[rev-vdW-DF2//r²SCAN+rVV10] otherwise H-covered 4H-SiC(0001) with bilayer steps, reaction CH3* → CH3(g) (desorption of a radical) at a surface C atom at a step's edge, a neighbouring C bears H, 2.62 nm² cell (remark: not checked against measurements): desorption energy = 3.46 eV
[rev-vdW-DF2//r²SCAN+rVV10] otherwise clean GaAs(001)-c(4×4)α, reaction CH3* → CH3(g) (desorption of a radical) at a surface Ga atom, a neighbouring As bears nothing, the dimer is the middle one of its block, 1.28 nm² cell (remark: not checked against measurements): desorption energy = 1.96 eV